Simulation summary

According to HISS, neutral Ti on the Nb site in NbTi4HfN6 [P4mm] (48-atom simulation cell) has a DOS near EF (about ±0.4 eV) of 0.319 states/eV per atom.
According to HSE06, Nb12Sc8Ge11As [Imm2] has a DOS near EF (about ±0.4 eV) of 0.398 states/eV per atom.
At the vdW-DF3-opt2 level, the (100) face of Al4GaAs5 [I-4m2] (slab thickness = 8.0 Å) (remark: doubtful: it includes the strain energy of another functional's geometry) shows a specific surface energy of 0.86 J m-2.
At the r2SCAN level, the (101) face of Zn4Pt5Mg [P4/mmm] (slab thickness = 8.5 Å) shows a specific surface energy of 1.83 J m-2.
According to HISS+SOC, a freestanding sheet of Li2TeCl6 [P-31m] (1L) has a calculated minimum vertical band gap of 3.934 eV and a directionally averaged hole effective mass (harmonic mean) of 3.654 m_0.
According to r2SCAN+SOC, the (110) face of Ru3NbTi2 [P4/mmm] (slab thickness = 8.7 Å) has a DOS near EF (about ±0.2 eV) of 0.610 states/eV per atom.
According to HSE06, neutral Ag on the Sb site in SnAg2SbTe4 [P2/m] (32-atom simulation cell) has a DOS near EF (about ±0.4 eV) of 0.301 states/eV per atom.
According to HSE06, a neutral Ga monovacancy in Ga2NiFe4 [R-3m] (28-atom simulation cell) has a DOS near EF (about ±0.4 eV) of 0.378 states/eV per atom, a spin polarisation near the Fermi level of -35.34 %, a total spin moment per cell of 46.65 μB and a maximum local spin moment of 3.133 μB.
At the PBEsol level, a W-on-Ta substitution in RhVTa2 [P42/mmc] (substituted fraction x = 1/16) shows a substitution energy E_sub of 0.38 eV.
At the mBEEF level, a neutral Si monovacancy (site 3 of 7) in GeSi11 [R3] (48-atom simulation cell) shows a total spin moment per cell of 2 μB and a maximum local spin moment of 0.207 μB.
According to HSEsol, the (11-20) face of NbFrF6 [R-3] (slab thickness = 8.1 Å) has a calculated minimum vertical band gap of 7.622 eV.
According to vdW-DF-cx, a neutral Pd-on-Ag antisite in V2PdAgS4 [P-3m1] (32-atom cell) has a DOS near EF (about ±0.4 eV) of 0.502 states/eV per atom.
According to r2SCAN, an Al-on-Ga substitution (9-fold site) in Ga6NiCa [P4/mmm] (substituted fraction x = 1/24) has a DOS near EF (about ±0.4 eV) of 0.258 states/eV per atom.
According to HISS+SOC, a (11-20) slab of Al3GaP3As (thickness ≈ 10 Å, indices referred to the ordered cell, N substituted for the outermost As) has an IP of 6.28 eV.
According to r2SCAN+rVV10, a sheet of Cu2Bi2O2SSe [P4mm] (3 layers) has a cleavage energy of 2.63 J m-2.
At the PBEsol+U level, a Na-on-Mg substitution in VMgO2 [I41/amd] (substituted fraction x = 1/8) shows a total spin moment per cell of 1 μB and a maximum local spin moment of 2.651 μB.
At the MS-PBEl level, the (100) face of FeHfP [Pnma] (slab thickness = 6.2 Å) (remark: doubtful: it includes the strain energy of another functional's geometry) shows a specific surface energy of 2.43 J m-2.
At the GAM level, the (11-20) surface of Pt2PdSi4 [R-3m] (9.6 Å film) (remark: doubtful: it includes the strain energy of another functional's geometry) shows a specific surface energy of 0.85 J m-2.
At the HSE06 level, the neutral O interstitial in Ru5Nb3B2 [P4/mbm] (40-atom supercell, referenced to the pure elements) (remark: doubtful: it includes the strain energy of another functional's geometry) shows a formation enthalpy of -0.41 eV.
According to r2SCAN+D3(BJ), Al2Te2S3 [C2/m] has a bulk modulus B0 of 22 GPa.
According to BEEF-vdW, a neutral native Si interstitial in ZnNi3La2Si4 [P-4m2] (30-atom supercell, referenced to the pure elements) (remark: doubtful: it includes the strain energy of another functional's geometry) has a formation enthalpy of 2.08 eV.
At the HSE06 level, In2Ga4P5As [P3m1] shows a calculated largest gap near EF of 1.590 eV and a calculated highest occupied to lowest unoccupied eigenvalue gap of 1.590 eV.
According to HSEsol, the (111) surface of EuPd3 [Pm-3m] (7.1 Å film) (remark: doubtful) has a DOS near EF (about ±0.2 eV) of 0.397 states/eV per atom.
According to r2SCAN, the (010) face of double perovskite BiLuSr2O6 (slab thickness = 8.9 Å) has a calculated bandgap energy of 1.11 eV.